First-principles data

Task: estimate the r²SCAN result for monoclinic GaIr2Sn3Sr2 (Cm).
Answer: average QTAIM atomic volume of Sr 19.3 Å3, average QTAIM atomic volume of Ir 26.6 Å3, average QTAIM atomic volume of Ga 19.3 Å3 and average QTAIM atomic volume of Sn 26.0 Å3

Task: estimate the r²SCAN result for tetragonal HfRh2Sn (I4/mmm).
Answer: average QTAIM atomic volume of Rh 18.5 Å3, average QTAIM atomic volume of Hf 12.7 Å3 and average QTAIM atomic volume of Sn 17.1 Å3

Task: estimate the r²SCAN result for triclinic Ag2CuN4O12 (P-1).
Answer: average QTAIM atomic volume of Ag 19.0 Å3, average QTAIM atomic volume of Cu 10.5 Å3, average QTAIM atomic volume of N 5.7 Å3 and average QTAIM atomic volume of O 13.5 Å3

Task: estimate the r²SCAN result for orthorhombic AsGeNi3 (Pmmn).
Answer: average QTAIM atomic volume of Ni 10.9 Å3, average QTAIM atomic volume of Ge 13.8 Å3 and average QTAIM atomic volume of As 16.4 Å3

Q: What does r²SCAN give for Ti4Mn2In5 (P2/m)?
A: The average QTAIM atomic volume of Ti is 12.6 Å3, the average QTAIM atomic volume of Mn is 17.5 Å3 and the average QTAIM atomic volume of In is 24.6 Å3.

Q: What does r²SCAN give for monoclinic CuGa6Ir5 (P2/m)?
A: The average QTAIM atomic volume of Ir is 18.4 Å3, the average QTAIM atomic volume of Cu is 11.9 Å3 and the average QTAIM atomic volume of Ga is 10.5 Å3.

Q: What does r²SCAN give for monoclinic FeIrRh2 (Cm)?
A: The average QTAIM atomic volume of Fe is 10.0 Å3, the average QTAIM atomic volume of Rh is 14.2 Å3 and the average QTAIM atomic volume of Ir is 15.8 Å3.

Task: estimate the r2SCAN+U result for tungsten bronze-type CeK2O15Ta5.
Answer: average QTAIM atomic volume of K 18.7 Å3, average QTAIM atomic volume of Ce 16.4 Å3, average QTAIM atomic volume of Ta 9.0 Å3 and average QTAIM atomic volume of O 14.1 Å3

Task: estimate the r²SCAN result for RbAsClF3 (P-1).
Answer: average QTAIM atomic volume of Rb 26.7 Å3, average QTAIM atomic volume of As 15.3 Å3, average QTAIM atomic volume of Cl 34.2 Å3 and average QTAIM atomic volume of F 15.7 Å3

Task: estimate the r²SCAN result for monoclinic Ba2H2O3 (C2/m).
Answer: average QTAIM atomic volume of Ba 25.3 Å3, average QTAIM atomic volume of O 17.6 Å3 and average QTAIM atomic volume of H 2.0 Å3

Q: What does r²SCAN give for orthorhombic Ag5InY6 (Cmmm)?
A: The average QTAIM atomic volume of Y is 17.4 Å3, the average QTAIM atomic volume of Ag is 30.8 Å3 and the average QTAIM atomic volume of In is 34.1 Å3.

Q: What does r²SCAN give for monoclinic C4NiSr3 (C2/m)?
A: The average QTAIM atomic volume of Sr is 19.1 Å3, the average QTAIM atomic volume of Ni is 19.4 Å3 and the average QTAIM atomic volume of C is 16.9 Å3.

Task: estimate the r²SCAN result for tetragonal CaHfZn2 (P4/mmm).
Answer: average QTAIM atomic volume of Ca 14.7 Å3, average QTAIM atomic volume of Hf 17.4 Å3 and average QTAIM atomic volume of Zn 24.8 Å3

Q: What does r²SCAN give for ZrTa2Ru (Immm)?
A: The average QTAIM atomic volume of Zr is 13.7 Å3, the average QTAIM atomic volume of Ta is 17.9 Å3 and the average QTAIM atomic volume of Ru is 21.4 Å3.

Q: What does r2SCAN+rVV10 give for tetragonal CdCl5CsRb2 (I4/mcm)?
A: The average QTAIM atomic volume of Cs is 38.0 Å3, the average QTAIM atomic volume of Rb is 26.9 Å3, the average QTAIM atomic volume of Cd is 19.5 Å3 and the average QTAIM atomic volume of Cl is 34.6 Å3.

Q: What does r²SCAN give for tetragonal AuCsNa (I4/mmm)?
A: The average QTAIM atomic volume of Cs is 46.5 Å3, the average QTAIM atomic volume of Na is 13.5 Å3 and the average QTAIM atomic volume of Au is 53.9 Å3.